{"formula": "the reaction CN* → C* + N* on Ni/Si-terminated NiSi(010) (axes b < a < c)", "xc": "rev-vdW-DF2", "remark": "not checked against measurements", "reaction energy (each species adsorbed separately) [eV]": -0.47}
{"formula": "otherwise adsorbate-free Ge(001)-(2×1)", "case": "reaction H* + H* → H2(g) (recombinative desorption) at the two atoms of one dimer (Ge-H and Sn-H), 2.56 nm² simulation cell", "xc": "HSE06-D3(BJ)//r²SCAN+rVV10", "remark": "not checked against measurements; the surface rearranged as it relaxed", "reaction energy (to the separated products) [eV]": 0.84, "reaction energy (to the adsorbed products, before desorption) [eV]": 0.74, "desorption energy of the gaseous product [eV]": 0.10}
{"formula": "the reaction Al(CH3CH(CH2)CH3)2* → Al(CH3CH(CH2)CH3)* + CH3CH(CH2)CH3* on Al/Sc-terminated Al3Sc(111)", "xc": "rev-vdW-DF2", "remark": "this method puts whole depositions too far uphill", "reaction energy (each species adsorbed separately) [eV]": 0.10}
{"formula": "β-phase Si3N4(0001) with mixed surface termination, 6.0 NH2 plus 6.0 NH per nm²", "case": "etch step (*N)2SiF2 + FNO(g) → (*N)SiF3 + *N(NO) (FNO breaking the Si-N back bond; once the site has reacted with 1 HF; the site also has a dative bond to *NH2), in-plane supercell area: 1.50 nm2", "xc": "RPBE//r²SCAN+rVV10", "remark": "not checked against measurements; other bonds change too", "reaction energy (from the separated reactants to the product, at the best site found) [eV]": 0.15}
{"formula": "RuH* → Ru* + H* on Ru(0001)", "xc": "r²SCAN+rVV10//rev-vdW-DF2", "remark": "this method puts whole depositions too far uphill", "reaction energy (each species adsorbed separately) [eV]": -0.24}
{"formula": "the reaction MoO2(C2H5)Cl* + H* → MoO2Cl* + C2H6* on Mo(110)", "xc": "r²SCAN+rVV10//rev-vdW-DF2", "remark": "this method puts whole depositions too far uphill", "reaction energy (each species adsorbed separately) [eV]": 0.54}
{"formula": "a-Si2N2O with mixed termination (1.7 NH2 + 3.4 OH + 3.4 NH per nm²)", "case": "reaction C3H9OSi* + H* → C3H10OSi at a full inhibitor layer of (dimethylamino)trimethylsilane (bound by SiMe3(NMe2) + H* → SiC3H9* + C2H7N; 2.5 per nm²), 1.18 nm² periodic slab model", "xc": "rev-vdW-DF2//r²SCAN+rVV10", "remark": "r2SCAN+rVV10 missed its lab check on layers' densities and losses; its edge-sharing tetrahedra may be unusually reactive; one patch of a glass that a learned potential made; the slab has a lower form", "reaction energy (to the separated products) [eV]": 3.64}
{"formula": "SiH2N(CH3)2(a) → N(CH3)2(a) + SiH2(a) at the Si-terminated Mo5Si3(110) surface", "xc": "optB88-vdW//rev-vdW-DF2", "remark": "not checked against measurements", "reaction energy (each species adsorbed separately) [eV]": -0.20}
{"formula": "CH3NCH2* → CH2NCH2* + H* on Cu(111)", "xc": "RPBE//rev-vdW-DF2", "remark": "not checked against measurements", "reaction energy (each species adsorbed separately) [eV]": 0.92}
{"formula": "amorphous SiO2 with 4.1 OH per nm²", "case": "reaction O-H* + (O)2Zr(NMe2)2* → (O)3Zr(NMe2)* + HNMe2 (later ligand exchange; following O-H* + Zr(NMe2)4 → O-Zr(NMe2)3* + HNMe2 and then O-H* + O-Zr(NMe2)3* → (O)2Zr(NMe2)2* + HNMe2; the grafted Zr is bonded to two O of the surface), 1.45 nm² cell", "xc": "r²SCAN+rVV10", "remark": "not checked against measurements; may be largely strain; one patch of a glass that a learned potential made", "reaction energy (to the separated products) [eV]": 0.16, "reaction energy (to the adsorbed products, before desorption) [eV]": -0.89, "desorption energy of the gaseous product [eV]": 1.05}
{"formula": "Ta(CH2)(CH3)2Cl2(a) → Ta(CH3)2Cl2(a) + CH2(a) at the Si-terminated TaSi2(10-12) surface", "xc": "rev-vdW-DF2", "remark": "this method puts whole depositions too far uphill; the surface itself rearranges", "reaction energy (each species adsorbed separately) [eV]": -0.14}
{"formula": "the reaction CCO* → C2* + O* on Rh(111)", "xc": "r²SCAN+rVV10//rev-vdW-DF2", "remark": "not checked against measurements; the slab's lower magnetic state isn't used", "reaction energy (each species adsorbed separately) [eV]": 0.73}
{"formula": "amorphous Al2O3 film surface with an areal OH density of 7.2/nm²", "case": "reaction O-H* + Mo(NtBu)2(NMe2)2 → O-Mo(NtBu)2(NMe2)* + HNMe2 (Mo(NtBu)2(NMe2)2 = bis(tert-butylimido)bis(dimethylamido)molybdenum) at a full inhibitor layer of (dimethylamino)trimethylsilane (bound by SiMe3(NMe2) + H* → SiC3H9* + C2H7N; 2.7 per nm²), less one molecule per cell,, 1.11 nm² periodic slab model", "xc": "ωB97M-V//r²SCAN+rVV10", "remark": "not checked against measurements; a surface atom is drawn up, over an unknown barrier; one patch of a glass that a learned potential made; the slab has a lower form", "reaction energy (from the separated reactants to the adsorbed products) [eV]": -1.39, "reaction energy (from the separated reactants to the separated products) [eV]": -0.99}
{"formula": "amorphous Ta2O5 with 4.7 OH per nm²", "case": "reaction [C4H9O3P]H* + HfCl4 → [C4H9O3P]HfCl3* + HCl at a full inhibitor layer of butylphosphonic acid (bound by BuPO3H2 + OH* → PC4H10O3* + H2O; 4.7 per nm²), less one molecule per cell,, 1.27 nm² cell", "xc": "r²SCAN+rVV10", "remark": "not checked against measurements; a chelated product may be lower; one patch of a glass that a learned potential made; the reference layer relaxed to a lower form; the slab has a lower form", "reaction energy (from the separated reactants to the separated products) [eV]": -0.34}
{"formula": "breakup of surface-bound TiHNCl into surface-bound TiHCl and N fragments on (100)-oriented, N/Ti-terminated TiN", "xc": "rev-vdW-DF2", "remark": "this method puts whole depositions too far uphill", "reaction energy (each species adsorbed separately) [eV]": 2.83}
{"formula": "clean Co(0001)", "case": "reaction MoOCl4 → MoCl4* + O*, 0.84 nm² periodic slab model", "xc": "r²SCAN+rVV10", "remark": "not checked against measurements; other bonds change too; the path was followed in a higher electronic state", "reaction energy (from the separated reactants to the adsorbed products, with the surface annealed) [eV]": -4.20}
{"formula": "reaction Co(Me-amd)* + H* → Co* + HMe-amd* on Co/Si-terminated CoSi(100)", "case": "HMe-amd: N,N'-dimethylacetamidine, Me-amd: N,N'-dimethylacetamidinate", "xc": "r²SCAN+rVV10//rev-vdW-DF2", "remark": "this method puts whole depositions too far uphill; the energy of spin polarization is rev-vdW-DF2's; the slab's lower magnetic state isn't used", "reaction energy (each species adsorbed separately) [eV]": 0.92}
{"formula": "Al(CH3)2(a) → Al(CH3)(a) + CH3(a) at the Al-terminated RuAl(100) surface", "xc": "RPBE//rev-vdW-DF2", "remark": "this method puts whole depositions too far uphill", "reaction energy (each species adsorbed separately) [eV]": 0.27}
{"formula": "surface reaction W(CH3)F5* + H* ⟶ WF5* + CH4* on the W(110) slab", "xc": "optB88-vdW//rev-vdW-DF2", "remark": "this method puts whole depositions too far uphill", "reaction energy (each species adsorbed separately) [eV]": -0.83}
{"formula": "AlN (amorphous)", "case": "reaction Al-N + HBr → Al-Br + H-N of one molecule with one Al-N bond, search over bonds of this kind, lowest result", "xc": "r²SCAN+rVV10", "remark": "this method missed its lab check on reaction energies; a learned potential made the glass; the search is unsure in glasses with a metal; the attacked bond doesn't fully break", "reaction energy (from the free gas and the empty glass, negative if favourable) [eV]": -0.79}
{"formula": "the reaction SiI2CH3* → SiICH3* + I* on Si-terminated C54-TiSi2(111)", "xc": "r²SCAN+rVV10//rev-vdW-DF2", "remark": "not checked against measurements", "reaction energy (each species adsorbed separately) [eV]": -0.24}
{"formula": "H loss from CH3CH(CH3)CH3* to give CH3C(CH3)CH3* and H* on the N-terminated (10-11) facet of epsilon-TaN", "xc": "rev-vdW-DF2", "remark": "not checked against measurements", "reaction energy (each species adsorbed separately) [eV]": -0.55}
{"formula": "CH3CH2CH2CH3* → CH3CH2CH2CH2* + H* on Ir(111)", "xc": "optB88-vdW//rev-vdW-DF2", "remark": "not checked against measurements", "reaction energy (each species adsorbed separately) [eV]": -0.06}
{"formula": "decomposition SiHF2* → SiHF* + F* over Si-terminated PtSi(011), indexed with b < a < c", "xc": "rev-vdW-DF2", "remark": "not checked against measurements", "reaction energy (each species adsorbed separately) [eV]": -0.21}
{"formula": "reaction W((CH3)3CN)2* → W((CH3)3CN)* + (CH3)3CN* on Si-terminated tetragonal WSi2(112)", "xc": "optB88-vdW//rev-vdW-DF2", "remark": "this method puts whole depositions too far uphill", "reaction energy (each species adsorbed separately) [eV]": 0.09}
{"formula": "a-SiO2 (1 OH per 6 Si, Si36O75H6 supercell)", "case": "reaction Si-OH + HF → Si-F + H2O of one molecule with one Si-OH bond, 3 typical bonds, averaged", "xc": "r²SCAN+rVV10", "remark": "this method missed its lab check on reaction energies; the glass is a bond-switching model", "reaction energy (from the free gas and the empty glass, with the by-product removed to the gas, negative if favourable) [eV]": -0.28}
{"formula": "pristine amorphous InGaZnO4 surface", "case": "etch step *Zn + *OH + HBr(g) → *Zn-Br + H2O(g) (HBr turning OH into H2O, with its Br going to Zn; once the site has reacted with 1 HBr), in-plane supercell area: 1.16 nm2", "xc": "HSE06-D3(BJ)//r²SCAN+rVV10", "remark": "not checked against measurements; one patch of a glass that a learned potential made", "reaction energy (from the separated reactants to the separated products) [eV]": 0.28}
{"formula": "MgAl2O4 (amorphous)", "case": "reaction Mg-O + H2O → Mg-OH + H-O of one molecule with one Mg-O bond, 3 typical bonds, averaged", "xc": "PBE0-D3(BJ) on r²SCAN+rVV10 geometries", "remark": "the same calculation in r2SCAN+rVV10 missed its lab check on reaction energies; a learned potential made the glass; the search is unsure in glasses with a metal; at some sites the attacked bond doesn't fully break", "reaction energy (from the free gas and the empty glass, negative if favourable) [eV]": 0.51}
{"formula": "organosilicate glass (SiCOH) with one methyl group to three Si (modelled as Si30C10O55H30)", "case": "reaction Si-CH3 + H2O → Si-OH + CH4 of one molecule with one Si-CH3 bond, at one 1.83 Å bond picked for a low transition state, with the attacked Si bonded to 3 O and 1 C, and the leaving C to 3 H and 1 Si at angles of 109°, 111° and 113° to the bond", "xc": "PBE0-D3(BJ) on r²SCAN+rVV10 geometries", "remark": "the same calculation in r2SCAN+rVV10 missed its lab check on reaction energies; the glass is a bond-switching model", "reaction energy (from the free gas and the empty glass, with the by-product removed to the gas, negative if favourable) [eV]": -1.13}
{"formula": "CH3NH* dissociation to CH2NH* + H* on the CoAl(110) surface exposing both Al and Co", "xc": "RPBE//rev-vdW-DF2", "remark": "not checked against measurements", "reaction energy (each species adsorbed separately) [eV]": -0.40}
{"formula": "the reaction CH3CH* → CH2CH* + H* on Mo/N-terminated β-Mo2N(001)", "xc": "optB88-vdW//rev-vdW-DF2", "remark": "not checked against measurements", "reaction energy (each species adsorbed separately) [eV]": -0.20}
{"formula": "bare amorphous HfO2", "case": "ligand transfer O* + PCl3 → O-PCl2* + Cl*, which hands Cl to a top Hf atom (originally bonded to 5 O), 1.19 nm² cell", "xc": "rev-vdW-DF2//r²SCAN+rVV10", "remark": "not checked against measurements; one patch of a glass that a learned potential made", "reaction energy (from the separated reactants to the product) [eV]": -2.53, "reaction energy (from the separated reactants to the product, at the best site found) [eV]": -3.12}